Calculated properties

Formula & Symmetry & Case & Method & Remark & Result \\
\hline
In9SnBi2 & P4/mmm & neutral In vacancy (site 2 of 4), 24-atom cell, from the pure elements & r²SCAN+SOC & doubtful: it includes the strain energy of another functional's geometry & E$_{form}$ 0.1 eV \\
Ba$_2$V$_3$O$_9$ & No. 4 & - & SCAN+rVV10 & - & largest local magnetic moment (spin contribution) 0.984 μB \\
Fr$_5$AuBr$_4$ & No. 139 & (100) face, 7.8 Å film & r2SCAN meta-GGA & - & ionization potential (IP) 4.3 eV \\
Ca2ScAg3 & P4/mmm & neutral Sc interstitial, 24-atom cell, from the pure elements & PET-OMAD-S (machine-learned potential) & - & E$_{form}$ 2.9 eV \\
Pt$_2$Au$_2$Cu$_3$ & No. 2 & - & r2SCAN meta-GGA & - & ΔH$_f$ -0.1 eV atom⁻¹ \\
CaScCu$_2$Ge$_2$ & No. 164 & - & MS1 & - & ΔH$_f$ -0.6 eV atom⁻¹ \\
Mg$_2$CuInSe$_4$ & No. 8 & point defect v$_{\mathrm{In}}^{×}$, 32-atom cell, from the pure elements & DFT (PBEsol) & - & E$_{form}$ 2.9 eV \\
Bi$_2$Ge$_3$O$_9$ & No. 176 & point defect B$_{\mathrm{Ge}}$, 1 in 6 & r²SCAN+rVV10 & - & energy of substitution 0.2 eV \\
Pd$_2$CuAl & No. 139 & point defect Fe$_{\mathrm{Pd}}$, 25% Fe & HSE06 hybrid DFT & - & density of states within about 0.4 eV of the Fermi energy 0.257 states/eV per atom; spin polarization near the Fermi level 0.89 %; net μ$_{spin}$ per cell 2.82 μB; largest local magnetic moment (spin contribution) 3.092 μB \\
ordered Mg$_{0.5}$Hg$_{0.5}$S & - & thin (010)-oriented layer, about 9 Å thick (on the ordered crystal's own axes), with Cd for the outermost Hg & DFT-LDA & - & ionization potential (IP) 6.1 eV \\
MgCdZn$_2$S$_4$ & No. 156 & point defect Ag$_{\mathrm{Cd}}$, 1 in 4 & r2SCAN meta-GGA & - & energy of substitution 2.0 eV \\
ScMn$_3$S$_4$ & No. 221 & - & r2SCAN meta-GGA & not the ground state & magnetic moment per atom 1.8 Bohr magnetons per atom \\